* layered hexagonal (held flat) AlN with Mg on 25% of the cation sites and Zr on 25% of the cation sites, with the dopants filling adjacent basal planes in turn, Al24Mg12Zr12N48 periodic cell, no epitaxial constraint, relaxed lattice: HSE06 on r2SCAN+rVV10 geometries (remark: not checked against measurements) ΔE vs. wurtzite (B4) 15.8 meV per formula unit
* B/La co-doped rocksalt AlN with 8.33% B and 8.33% La on the cation sites, zero external stress, random alloy modelled by one Al40B4La4N48 SQS: DFT-PBEsol (remark: the same calculation in r2SCAN+rVV10 missed its lab check) ΔE vs. wurtzite (B4) 334.0 meV per formula unit
* Mg/Ge co-doped rocksalt AlN with 12.5% Mg and 12.5% Ge on the cation sites, zero external stress, random alloy modelled by one Al36Mg6Ge6N48 SQS: DFT-r2SCAN (remark: the same calculation in r2SCAN+rVV10 missed its lab check) ΔE vs. wurtzite (B4) 360.5 meV per formula unit
* rock salt Zn0.67Mg0.33O with Si on 4.17% of the cation sites and compensating vacancies on 4.17% of the cation sites, stress-free, one quasi-random Zn28Mg16Si2O48 cell: HSE06 on r2SCAN+rVV10 geometries (remark: the same calculation in r2SCAN+rVV10 missed its lab check) ΔE vs. wurtzite (B4) 74.8 meV per formula unit
* Be/Ti co-doped rocksalt AlN with 12.5% Be and 12.5% Ti on the cation sites, zero external stress, random alloy modelled by one Al36Be6Ti6N48 SQS: r2SCAN+rVV10 (remark: this method missed its lab check) ΔE vs. wurtzite (B4) 227.6 meV per formula unit
* layered hexagonal (held flat) AlN with Mg on 25% of the cation sites and Hf on 25% of the cation sites, with the dopants filling adjacent basal planes in turn, Al24Mg12Hf12N48 periodic cell, no epitaxial constraint, relaxed lattice: HSE06 on r2SCAN+rVV10 geometries (remark: not checked against measurements) ΔE vs. wurtzite (B4) 7.9 meV per formula unit
* Be/Zr co-doped rocksalt AlN with 12.5% Be and 12.5% Zr on the cation sites, zero external stress, random alloy modelled by one Al36Be6Zr6N48 SQS: r2SCAN+rVV10 (remark: this method missed its lab check) ΔE vs. wurtzite (B4) 247.3 meV per formula unit
* Al-doped rocksalt ZnO with Al on 12.5% of cation sites and charge-compensating cation vacancies on 6.25%, zero external stress, random alloy modelled by one Zn39Al6O48 SQS: HSE06 on r2SCAN+rVV10 geometries (remark: the same calculation in r2SCAN+rVV10 missed its lab check) ΔE vs. wurtzite (B4) 173.5 meV per formula unit